We ran PBEsol on r2SCAN+rVV10 geometries on the layered Ruddlesden-Popper perovskite Sr4Ti3O10 ((001) film at -3% biaxial strain, space group Cmce, the ideal Ruddlesden-Popper cell's axes a ≤ b) (remark: not checked against measurements; the Ruddlesden-Popper cell can't hold tilts that may lower it) and found that its mean Born effective charge of O along a is -3.19 e, its mean Born effective charge of O along b is -3.19 e and its mean Born effective charge of O along c is -2.80 e.
When a NaCl-type MgO–CaO superlattice with (110) orientation (alternating 1 and 1 cation layers, zero stress, space group P4/mmm, pseudocubic axes with a ≤ b) is calculated with PBEsol on r2SCAN+rVV10 geometries (remark: not checked against measurements), the mean Born effective charge of O along a is -2.22 e, the mean Born effective charge of O along b is -2.22 e and the mean Born effective charge of O along c is -2.21 e.
When (Al, F) co-doped rutile TiO2 with 1 Al replacing Ti and 1 F replacing O in 8 formula units (most stable configuration found, (001)-oriented film, 0% in-plane biaxial strain, Cm symmetry, axes of the ideal rutile cell, a ≤ b) is calculated with PBEsol on r2SCAN+rVV10 geometries (remark: not checked against measurements), the mean Born effective charge of O along a is -2.83 e, the mean Born effective charge of O along b is -2.83 e, the mean Born effective charge of O along c is -3.37 e, the mean Born effective charge of F along a is -1.57 e, the mean Born effective charge of F along b is -1.57 e and the mean Born effective charge of F along c is -1.69 e.
We ran PBEsol on r2SCAN+rVV10 geometries on a coherent periodic TiO2/ZrO2 multilayer in the anatase structure with (100)-oriented layers (1 and 1 cation planes in turn, stress-free, space group P21/m, the ideal anatase cell's axes) (remark: not checked against measurements) and found that its mean Born effective charge of O along a is -2.75 e, its mean Born effective charge of O along b is -2.88 e and its mean Born effective charge of O along c is -2.62 e.
When the layered Ruddlesden-Popper perovskite Sr2HfO4 ((001)-oriented film, -2% in-plane biaxial strain, Pbca phase, ideal RP cell axes, a ≤ b) is calculated with PBEsol on r2SCAN+rVV10 geometries (remark: not checked against measurements), the mean Born effective charge of O along a is -2.59 e, the mean Born effective charge of O along b is -2.59 e and the mean Born effective charge of O along c is -2.57 e.
We ran PBEsol on r2SCAN+rVV10 geometries on Sc-doped rutile TiO2 with 2 Sc replacing Ti and 1 O vacancy per 8 formula units (fully strained (110) epilayer on SnO2, lowest-energy configuration sampled, SG Cm, axes as in ideal rutile, a ≤ b) (remark: not checked against measurements; for one orientation of the dopants) and found that its mean Born effective charge of O along a is -2.66 e, its mean Born effective charge of O along b is -2.66 e and its mean Born effective charge of O along c is -3.07 e.
We ran PBEsol on r2SCAN+rVV10 geometries on the 8-formula-unit CaTiO3 perovskite supercell with 6 La substituted for Ca and 6 Al for Ti (one quasi-random cell, stress-free, space group Amm2, pseudocubic axes a ≤ b ≤ c) (remark: not checked against measurements) and found that its mean Born effective charge of O along a is -2.57 e, its mean Born effective charge of O along b is -2.56 e and its mean Born effective charge of O along c is -2.56 e.
When MgO:Be (rock salt, 2 Be_Mg in 16 f.u.) (single SQS, (001) film under -2% biaxial strain, space group P1, pseudocubic axes a ≤ b) is calculated with PBEsol on r2SCAN+rVV10 geometries (remark: not checked against measurements), the mean Born effective charge of O along a is -1.95 e, the mean Born effective charge of O along b is -1.96 e and the mean Born effective charge of O along c is -1.97 e.
We ran PBEsol on r2SCAN+rVV10 geometries on an anatase cell of 8 TiO2 units with 4 of its titanium atoms replaced by hafnium (SG P21, 1 SQS cell, unstressed, ideal-anatase axes a ≤ b) (remark: not checked against measurements) and found that its mean Born effective charge of O along a is -2.91 e, its mean Born effective charge of O along b is -2.91 e and its mean Born effective charge of O along c is -2.61 e.
We ran PBEsol on r2SCAN+rVV10 geometries on an anatase cell of 8 TiO2 units with 5 of its titanium atoms replaced by zirconium (SG P2, 1 SQS cell, unstressed, ideal-anatase axes a ≤ b) (remark: not checked against measurements) and found that its mean Born effective charge of O along a is -2.93 e, its mean Born effective charge of O along b is -2.93 e and its mean Born effective charge of O along c is -2.63 e.
We ran PBEsol on r2SCAN+rVV10 geometries on the layered Ruddlesden-Popper perovskite Ba2TiO4 ((001) film, -2% epitaxial strain, I4/mmm phase, ideal RP cell axes, a ≤ b) (remark: not checked against measurements) and found that its mean Born effective charge of O along a is -3.12 e, its mean Born effective charge of O along b is -3.12 e and its mean Born effective charge of O along c is -2.60 e.
When anatase TiO2 co-doped with 1 Sr on Ti and 2 F on O sites per 8 formula units (stress-free P-42m cell, most stable atomic arrangement found, axes from the ideal anatase unit cell (a ≤ b)) is calculated with PBEsol on r2SCAN+rVV10 geometries (remark: not checked against measurements), the mean Born effective charge of O along a is -2.95 e, the mean Born effective charge of O along b is -2.95 e, the mean Born effective charge of O along c is -2.84 e, the mean Born effective charge of F along a is -2.15 e, the mean Born effective charge of F along b is -2.15 e and the mean Born effective charge of F along c is -0.91 e.
We ran PBEsol on r2SCAN+rVV10 geometries on rutile TiO2 with 1 P for Ti and 1 N for O in 8 formula units (lowest arrangement found, stress-free, space group P1, the ideal rutile cell's axes a ≤ b) (remark: not checked against measurements) and found that its mean Born effective charge of O along a is -2.57 e, its mean Born effective charge of O along b is -2.73 e, its mean Born effective charge of O along c is -3.45 e, its mean Born effective charge of N along a is -2.83 e, its mean Born effective charge of N along b is -3.57 e and its mean Born effective charge of N along c is -2.97 e.
We ran PBEsol on r2SCAN+rVV10 geometries on a (100) superlattice of rutile TiO2 and SiO2 (7 and 1 cation planes in turn, stress-free, space group P2/m, the ideal rutile cell's axes) (remark: not checked against measurements) and found that its mean Born effective charge of O along a is -2.89 e, its mean Born effective charge of O along b is -2.85 e and its mean Born effective charge of O along c is -3.60 e.
We ran PBEsol on r2SCAN+rVV10 geometries on Sc-doped rutile TiO2 with 1 Sc replacing Ti and 1 interstitial H per 16 formula units (energetically most favorable arrangement found, stress-free (P1), referred to the ideal rutile cell with a ≤ b) (remark: not checked against measurements; the rutile cell can't hold a distortion that may lower it) and found that its mean Born effective charge of O along a is -2.97 e, its mean Born effective charge of O along b is -3.02 e, its mean Born effective charge of O along c is -3.62 e, its mean Born effective charge of H along a is 0.78 e, its mean Born effective charge of H along b is 0.56 e and its mean Born effective charge of H along c is 0.46 e.
We ran PBEsol on r2SCAN+rVV10 geometries on rutile TiO2 with 1 Mg for Ti and 2 interstitial H in 16 formula units (lowest arrangement found, stress-free, space group P-1, the ideal rutile cell's axes a ≤ b) (remark: not checked against measurements; the rutile cell can't hold a distortion that may lower it) and found that its mean Born effective charge of O along a is -2.83 e, its mean Born effective charge of O along b is -2.90 e, its mean Born effective charge of O along c is -3.51 e, its mean Born effective charge of H along a is 0.72 e, its mean Born effective charge of H along b is 0.61 e and its mean Born effective charge of H along c is 0.48 e.
We ran PBEsol on r2SCAN+rVV10 geometries on the perovskite polymorph of LaAlO3 (stress-free, space group Imma, pseudocubic axes a ≤ b ≤ c) (remark: not checked against measurements; its symmetry isn't settled) and found that its mean Born effective charge of O along a is -2.43 e, its mean Born effective charge of O along b is -2.46 e and its mean Born effective charge of O along c is -2.46 e.
We ran PBEsol on r2SCAN+rVV10 geometries on (Al, F) co-doped rutile TiO2 with 1 Al replacing Ti and 1 F replacing O in 8 formula units (lowest-energy config. found, fully strained (101) epi film on IrO2, SG P1, ideal rutile a, b, c axes) (remark: not checked against measurements; for one orientation of the dopants) and found that its mean Born effective charge of O along a is -2.91 e, its mean Born effective charge of O along b is -2.79 e, its mean Born effective charge of O along c is -3.37 e, its mean Born effective charge of F along a is -1.60 e, its mean Born effective charge of F along b is -1.56 e and its mean Born effective charge of F along c is -1.69 e.
We ran PBEsol on r2SCAN+rVV10 geometries on Ruddlesden-Popper Sr2TiO4 with 1 La_Sr + 1 Na_Sr in a supercell of 4 formula units (lowest arrangement found, stress-free, space group Cm, the ideal Ruddlesden-Popper cell's axes a ≤ b) (remark: not checked against measurements) and found that its mean Born effective charge of O along a is -2.92 e, its mean Born effective charge of O along b is -2.92 e and its mean Born effective charge of O along c is -2.59 e.
We ran PBEsol on r2SCAN+rVV10 geometries on a perovskite SrTiO3 supercell of 4 formula units with 1 Ti replaced by Ga and another 1 by Ta (most stable configuration found, fully relaxed, P4 symmetry, pseudocubic a ≤ b ≤ c) (remark: not checked against measurements) and found that its mean Born effective charge of O along a is -2.91 e, its mean Born effective charge of O along b is -2.91 e and its mean Born effective charge of O along c is -2.90 e.
When a (001) superlattice of rutile TiO2 and GeO2 (2 and 1 cation planes in turn, stress-free, space group P21/c, the ideal rutile cell's axes a ≤ b) is calculated with PBEsol on r2SCAN+rVV10 geometries (remark: not checked against measurements), the mean Born effective charge of O along a is -2.77 e, the mean Born effective charge of O along b is -2.77 e and the mean Born effective charge of O along c is -3.22 e.
We ran PBEsol on r2SCAN+rVV10 geometries on TiO2 (anatase, 16 f.u.) with Y on 1 of the Ti sites and 1 H in interstitial positions (lowest-energy configuration found, zero stress, space group Pm, axes of the ideal anatase cell with a ≤ b) (remark: not checked against measurements) and found that its mean Born effective charge of O along a is -3.07 e, its mean Born effective charge of O along b is -3.14 e, its mean Born effective charge of O along c is -2.76 e, its mean Born effective charge of H along a is 0.49 e, its mean Born effective charge of H along b is 0.64 e and its mean Born effective charge of H along c is 0.39 e.
We ran PBEsol on r2SCAN+rVV10 geometries on Ruddlesden-Popper Sr5Ti4O13 ((001) film at +2% biaxial strain, space group Cmc21, the ideal Ruddlesden-Popper cell's axes a ≤ b) (remark: not checked against measurements) and found that its mean Born effective charge of O along a is -2.92 e, its mean Born effective charge of O along b is -2.92 e and its mean Born effective charge of O along c is -2.98 e.
We ran PBEsol on r2SCAN+rVV10 geometries on rutile TiO2 with 2 Sr_Ti and 2 V_O per 8-f.u. cell (energetically most favorable arrangement found, stress-free (P1), referred to the ideal rutile cell with a ≤ b) (remark: not checked against measurements; the rutile cell is probably only metastable; the rutile cell is partly reconstructed; functionals give different forms of the rutile cell) and found that its mean Born effective charge of O along a is -2.26 e, its mean Born effective charge of O along b is -2.51 e and its mean Born effective charge of O along c is -2.61 e.
We ran PBEsol on r2SCAN+rVV10 geometries on Y-doped rutile TiO2 with 2 Y replacing Ti and 1 O vacancy per 8 formula units (fully strained (110) epilayer on MoO2, lowest-energy configuration sampled, SG P1, axes as in ideal rutile, a ≤ b) (remark: not checked against measurements; the rutile cell is partly reconstructed; functionals give different space groups; for one orientation of the dopants) and found that its mean Born effective charge of O along a is -2.28 e, its mean Born effective charge of O along b is -2.38 e and its mean Born effective charge of O along c is -2.75 e.
When Al-doped rutile TiO2 with 1 Al replacing Ti and 1 interstitial H per 8 formula units (lowest-energy config. found, fully strained (101) epi film on IrO2, SG P1, ideal rutile a, b, c axes) is calculated with PBEsol on r2SCAN+rVV10 geometries (remark: not checked against measurements; for one orientation of the dopants), the mean Born effective charge of O along a is -2.92 e, the mean Born effective charge of O along b is -2.75 e, the mean Born effective charge of O along c is -3.31 e, the mean Born effective charge of H along a is 0.61 e, the mean Born effective charge of H along b is 0.88 e and the mean Born effective charge of H along c is 0.42 e.
We ran PBEsol on r2SCAN+rVV10 geometries on a perovskite BaTiO3 supercell of 8 formula units with 1 Ti replaced by Sc and another 1 by Ta (most stable configuration found, fully relaxed, monoclinic Cm, pseudocubic a ≤ b ≤ c) (remark: not checked against measurements) and found that its mean Born effective charge of O along a is -3.01 e, its mean Born effective charge of O along b is -3.01 e and its mean Born effective charge of O along c is -2.84 e.
We ran PBEsol on r2SCAN+rVV10 geometries on perovskite LaLuO3 ((001) film at +3% biaxial strain, space group P21/m, pseudocubic axes a ≤ b) (remark: not checked against measurements) and found that its mean Born effective charge of O along a is -2.69 e, its mean Born effective charge of O along b is -2.51 e and its mean Born effective charge of O along c is -2.71 e.
We ran PBEsol on r2SCAN+rVV10 geometries on Ruddlesden-Popper Sr2SnO4 (stress-free, space group P42/ncm, the ideal Ruddlesden-Popper cell's axes a ≤ b) (remark: not checked against measurements) and found that its mean Born effective charge of O along a is -2.26 e, its mean Born effective charge of O along b is -2.26 e and its mean Born effective charge of O along c is -2.21 e.
When anatase-phase TiO2 with 2 Sc substituted for Ti and 1 O atom removed in a cell of 12 formula units (most stable configuration found, fully relaxed cell, P1 symmetry, ideal anatase axes with a ≤ b) is calculated with PBEsol on r2SCAN+rVV10 geometries (remark: not checked against measurements), the mean Born effective charge of O along a is -3.06 e, the mean Born effective charge of O along b is -2.71 e and the mean Born effective charge of O along c is -2.70 e.
When a (111) superlattice composed of the perovskites SrTiO3 and LaAlO3 (3 cation planes alternating with 1, at zero stress, P1 space group, pseudo-cubic axes ordered a ≤ b ≤ c) is calculated with PBEsol on r2SCAN+rVV10 geometries (remark: not checked against measurements), the mean Born effective charge of O along a is -2.92 e, the mean Born effective charge of O along b is -2.94 e and the mean Born effective charge of O along c is -2.94 e.
When perovskite SrTiO3 ((001) film clamped to the lattice of BaSnO3, space group Ima2, pseudocubic axes a ≤ b) is calculated with PBEsol on r2SCAN+rVV10 geometries (remark: not checked against measurements), the mean Born effective charge of O along a is -2.56 e, the mean Born effective charge of O along b is -2.56 e and the mean Born effective charge of O along c is -2.97 e.